Within r²SCAN on HSE06 geometries, a Si$_{\mathrm{Ga}}$-Vac$_{\mathrm{Ga}}$ pair in zincblende GaP (charge -1, spin 1/2, about C1 symmetry, nucleus: P with 3 Ga at 2.35 Å, with the most spin) (remark: the isotropic part lacks core polarization) is found to have an isotropic ³¹P hyperfine coupling a of 538 MHz and an axial ³¹P hyperfine coupling b (A∥ = a + 2b) of 189 MHz.